Within DFT-r2SCAN, indium-doped wurtzite Al$_{0.83}$Sc$_{0.17}$N (16.7% of cation sites) (stress-free, one quasi-random Al32Sc8In8N48 cell, single domain) (remark: the same calculation in r2SCAN+rVV10 missed its lab check) is found to have a piezoelectric charge coefficient (d33) of 8.9 pm/V, a piezoelectric charge coefficient (d31) of -3.7 pm/V, a piezoelectric charge coefficient (d15) of -3.5 pm/V and an effective piezoelectric coefficient d33,f of a clamped film along c of 5.84 pm/V.